r²SCAN predicts that Y2RhSb (space group Amm2) has a wavelength (dip in reflectance) of 630 nm and a reflectance (dip in reflectance) of 45 %.